Calculated properties

At the transition-state theory on optB88-vdW//r2SCAN+rVV10 level, the reaction [C2H5S2]* + MoCl5 → Cl* + [C2H5S2]MoCl4* at a full inhibitor layer of 1,2-ethanedithiol (bound by ethanedithiol → C2H5S2* + ½ H2; 3.4 per nm²) on TiN (100), bare (1.78 nm² cell, gas at 10 Pa) (remark: not checked against measurements; its electronic state is in doubt; the adsorbed precursor is ionized, so this holds only at about one per cell; the reference layer relaxed to a lower form; with estimated vibrations) shows a log10(k/s⁻¹) from the adsorbed state at 400 °C of 5.1. At the transition-state theory on HSE06-D3(BJ)//r2SCAN+rVV10 level, the reaction O-H* + HfCl4 → O-HfCl3* + HCl at a full inhibitor layer of octylphosphonic acid (bound by OctPO3H2 + OH* → PC8H18O3* + H2O; 4.1 per nm²), less one molecule per cell, on amorphous SiO2 film surface with an areal OH density of 4.1/nm² (1.45 nm² cell, gas at 10 Pa) (remark: not checked against measurements; from a constrained structure, not a true saddle; one patch of a glass that a learned potential made; the reference layer relaxed to a lower form; the slab has a lower form; the top may be a constrained point on the way into the layer; with estimated vibrations) shows a common logarithm of the net per-site reaction rate in s⁻¹ at 150 °C, competition from other reactions ignored of 2.6, a common logarithm of the net per-site reaction rate in s⁻¹ at 250 °C, competition from other reactions ignored of 2.0 and a common logarithm of the net per-site reaction rate in s⁻¹ at 350 °C, competition from other reactions ignored of 1.6. According to transition-state theory on rev-vdW-DF2//r2SCAN+rVV10, the reaction O-H* + Hf(OtBu)4 → O-Hf(OtBu)3* + tBuOH (Hf(OtBu)4 = tetrakis(tert-butoxo)hafnium) at a full inhibitor layer of (dimethylamino)trimethylsilane (bound by SiMe3(NMe2) + H* → SiC3H9* + C2H7N; 2.5 per nm²) on amorphous HfO2 film surface with an areal OH density of 6.7/nm² (1.19 nm² cell, gas at 10 Pa) (remark: not checked against measurements; a surface atom is drawn up, over an unknown barrier; an unconfirmed saddle; crowded by its periodic images; one patch of a glass that a learned potential made; the top may be a constrained point on the way into the layer; with estimated vibrations) has a log10(k/s⁻¹) from the adsorbed state at 250 °C of -3.8. At the transition-state theory on rev-vdW-DF2//r2SCAN+rVV10 level, Si2Cl6 adsorbed on a full inhibitor layer of butanethiol (bound by BuSH → C4H9S* + ½ H2; 6.1 per nm²), less one molecule per cell, on bare W(110) surface (1.48 nm² cell, gas at 10 Pa) (remark: not checked against measurements; the reference layer relaxed to a lower form; with estimated vibrations) shows a log10 of the equilibrium site occupancy (fraction of sites) by the intact molecule at 400 °C, neglecting reactions of -10.4. According to r2SCAN+rVV10, dicobalt hexacarbonyl tert-butylacetylene adsorbed on a full inhibitor layer of (dimethylamino)trimethylsilane (bound by SiMe3(NMe2) → SiC5H14N* + ½ H2; 1.9 per nm²) on bare Ru(0001) surface (1.57 nm² cell) (remark: not checked against measurements; it binds more strongly between the inhibitors) has a molecular adsorption energy (negative if bound) of -0.67 eV.